DFT results

regular Si-Si bond near the interface of SiO2 on Si(001) under 1.5% biaxial compression, 1.5 Å into the Si from interface 1, at a site bonded to 1 O + 3 Si, Fermi level at the VBM of Si; HISS (remark: one site in one model; not checked against measurements); charge-state +2 formation energy measured from the as-built neutral site: 1.00 eV
regular silicon-silicon bond near the interface of SiO2 on Si0.75Ge0.25(001) biaxially strained to match silicon, 1.4 Å into the Si0.75Ge0.25 from interface 1, at a site bonded to 1 O + 3 Si, Fermi level at the VBM of Si0.75Ge0.25; HISS (remark: one site in one model; not checked against measurements); charge-state +2 formation energy measured from the as-built neutral site: 1.55 eV; charge-state 0 formation energy measured from the as-built neutral site: 0.10 eV
regular O atom (as a self-trapping site) near the interface of amorphous HfO2 on amorphous In3GaZn2O8, 5.3 Å into the amorphous HfO2 from interface 2, at a site bonded to 2 Hf, Fermi level at the VBM of amorphous In3GaZn2O8; r2SCAN meta-GGA (remark: one site in one model; not checked against measurements); charge-state 0 formation energy measured from the as-built neutral site: 0.00 eV
ordinary bond between two C atoms close to where SiO2 meets the polar faces of 4H-SiC (interface model 4), 1.1 Å into the 4H-SiC from interface 1, the Si face, (0001), of 4H-SiC against SiO2, at a site bonded to 1 C + 3 Si, Fermi level at the VBM of 4H-SiC; r2SCAN meta-GGA (remark: one site in one model; the defect moves or rebonds away from this site; not checked against measurements); charge-state +2 formation energy measured from the as-built neutral site: 0.62 eV; charge-state +1 formation energy measured from the as-built neutral site: 1.29 eV